Simulation summary

[DFT-PBEsol] rhombohedral Rb5AgSb2 (#166), neutral vacant Rb site (next to 8 Rb and 6 Sb), 32-atom cell (remark: doubtful: the moment doesn't fit the electron count, so bands are partly filled on this k-mesh): net spin moment of the cell = 0.890 μB, largest spin moment on one atom = 0.038 μB
[PET-OMAD-S (machine-learned potential)] D022 niobium trialuminide, Ru at the Nb position, 1 in 9: substitution energy = 0.56 eV
[r2SCAN+rVV10] YNiP2 (I-4m2), (100) surface, 7.5 Å film: surface energy = 1.92 J/m²
[DFT-HSE06] LiCeCu2P2, (11-20)-oriented film, about 8 Å thick: net magnetic moment = 0.17 μB per atom
[DFT-r2SCAN] orthorhombic tungsten digermanide (WGe2) (#62), (001) face, 4.3 Å film: mean distance to the nearest neighbour = 2.545 Å, distance between the film's outermost nuclei = 3.737 Å, shortest distance between two atoms = 2.507 Å
[DFT-PBEsol] (001) orthorhombic Sc3BiTe2 surface (#71), 12.4 Å film: work function = 3.36 eV
[DFT-PBEsol] La4AsTe7 (P-4m2) (remark: doubtful): density of states within about 0.4 eV of the Fermi level = 0.231 states/eV per atom
[HSEsol+SOC] WIr2Ga (P4/mmm), (110) surface, 8.0 Å film: density of states within about 0.2 eV of the Fermi level = 0.460 states/eV per atom
[SOGGA] Sc4AuGa3 (P4/mmm) (remark: doubtful: it includes the strain energy of another functional's geometry): formation energy = -0.68 eV per atom
[DFT-PBEsol] (110) tetragonal NbV4Fe5 surface (#123), 7.9 Å film: mean distance to the nearest neighbour = 2.348 Å, distance between the film's outermost nuclei = 6.163 Å, shortest distance between two atoms = 2.210 Å
[DFT-HSE06] hexagonal Ta2Nb4VN7 (#187): formation energy = -1.26 eV per atom
[DFT-HSE06] orthorhombic La3AuAg3 (#44): density of states within about 0.2 eV of the Fermi level = 0.684 states/eV per atom
[DFT-HSE06] Au8Ag3Ga2 (Cmmm), (110) surface, 20.9 Å film: work function = 4.56 eV
[DFT-PBEsol] Sc4RhPd2Au (R-3m): volume = 17.5 Å³ per atom
[TASK] orthorhombic copper(I) tetrathiophosphate (Cu3PS4) (#31), I at the S position (site 2 of 3), 1 in 16: net spin moment of the cell = 1 μB, largest spin moment on one atom = 0.196 μB
[r2SCAN+rVV10] hexagonal tungsten silicide, Mn at the Si position, 1 in 18 (remark: doubtful: the moment doesn't fit the electron count, so bands are partly filled on this k-mesh): net spin moment of the cell = 3.612 μB, largest spin moment on one atom = 3.496 μB
[DFT-PBEsol] (110) tetragonal Sc5Pd4Al surface (#123), 4.6 Å film: surface energy = 1.35 J/m²
[r2SCAN+rVV10] (010) orthorhombic Pb3Sn2Se5 surface (#71), 9.1 Å film: surface energy = 0.39 J/m²
[DFT-r2SCAN] (110) tetragonal Zr2AuAg surface (#123), 8.6 Å film: density of states within about 0.2 eV of the Fermi level = 1.147 states/eV per atom
[HSE12] (010) orthorhombic Sr2CdSb2 surface (#36), 8.8 Å film: computed smallest direct gap = 1.309 eV
[DFT-r2SCAN] BaCu2Al (R-3m), (10-10) surface, 12.3 Å film: surface energy = 1.06 J/m²
[r2SCAN+SOC] cubic Mo3Ru (#223): density of states within about 0.4 eV of the Fermi level = 1.033 states/eV per atom
[DFT-HSE06] rhombohedral magnesium telluride (MgTe) (#160), Bi at the Te position (site 1 of 3), 1 in 21: computed widest gap near the Fermi level = 1.545 eV, computed gap between filled and empty levels = 0.858 eV, net spin moment of the cell = 1 μB, largest spin moment on one atom = 0.322 μB [expt.: undoped MgTe (phase not stated): band gap = 3.49 eV]
[r2SCAN0] monoclinic InAl7As7Sb (#8), P at the As position (site 1 of 7), 1 in 21: computed widest gap near the Fermi level = 2.749 eV, computed gap between filled and empty levels = 2.749 eV